Calculated properties

According to DFT (r2SCAN), tetragonal FeCu$_2$Ga$_3$ (P4/mmm, tetragonal) has a N(E) within ~0.2 eV of E$_F$ of 0.193 states/eV per atom, a G$_{VRH}$ of 59.47 GPa, a Hill-averaged Young's modulus of 157.0 GPa, an elastic tensor component C$_{11}$ of 206.3 GPa, an elastic tensor component C$_{12}$ of 121.8 GPa and an elastic tensor component C$_{13}$ of 116.2 GPa.
According to DFT (r2SCAN), Hg4SrAs2 (R-3m) (-1.6% uniaxial strain along [11-20]) has a N(E) within ~0.2 eV of E$_F$ of 0.289 states/eV per atom and a uniaxial stress (+ tensile, − compressive) of -0.328 GPa.
According to DFT (PBEsol), corundum-type divanadium trioxide (R$\bar{3}$c, rhombohedral) (at 6 GPa) has a N(E) within ~0.2 eV of E$_F$ of 0.319 states/eV per atom, a near-E$_F$ spin polarization of 14.68 % and a maximum local spin moment of 1.001 μ_B. Experiment gives V2O3 (R-3c) at ambient pressure an ordered moment of 1.2 μB (for V).
According to LAK, L12 Ni3Sn (Pm-3m) (+2.4% uniaxial strain along [001]) (remark: doubtful: the average over energy may be far from the value at the Fermi level itself, and can even change the other way) has a N(E) within ~0.2 eV of E$_F$ of 0.675 states/eV per atom.
At the OFR2 level, tetragonal Zr$_5$In$_2$Sn (I4/mmm, tetragonal) (fixed Ti$_5$In$_2$Sn cell) shows a N(E) within ~0.2 eV of E$_F$ of 0.741 states/eV per atom.
According to DFT (r2SCAN), barium nickel trioxide (BaNiO3) (Pm-3m) (remark: doubtful) has a N(E) within ~0.2 eV of E$_F$ of 0.942 states/eV per atom.
According to PBEsol+SOC, rhombohedral PtPd$_3$Ga$_4$ (R3, rhombohedral) has a N(E) within ~0.2 eV of E$_F$ of 0.245 states/eV per atom.
At the DFT (r2SCAN) level, monoclinic IrNiCu$_2$Ag$_3$ (Cm, monoclinic) shows a N(E) within ~0.2 eV of E$_F$ of 0.613 states/eV per atom.
At the rev-vdW-DF2 level, trigonal TaNbVN$_3$ (P3m1, trigonal) (biaxial ε$_∥$ = +1.5%, (0001) plane) shows a N(E) within ~0.2 eV of E$_F$ of 0.153 states/eV per atom, an E$_{strain}$ of 10.32 meV/atom and a mean in-plane stress σ$_∥$ (positive = tensile) of 10.52 GPa.
According to DFT (PBEsol), tetragonal TiAg$_8$ (I4/mmm, tetragonal) has a N(E) within ~0.2 eV of E$_F$ of 0.689 states/eV per atom, a near-E$_F$ spin polarization of 20.96 % and a maximum local spin moment of 0.896 μ_B.
At the r2SCAN-L level, orthorhombic BaCuZn$_2$ (Cmcm, orthorhombic) (biaxial ε$_∥$ = +3%, (100) plane) (remark: doubtful: the average over energy may be far from the value at the Fermi level itself, and can even change the other way) shows a N(E) within ~0.2 eV of E$_F$ of 0.456 states/eV per atom.
At the DFT (PBEsol) level, rhombohedral CoWF$_6$ (R$\bar{3}$, rhombohedral) (fixed CoCrF$_6$ cell) shows a N(E) within ~0.2 eV of E$_F$ of 0.709 states/eV per atom, a near-E$_F$ spin polarization of -100 % and a maximum local spin moment of 2.388 μ_B.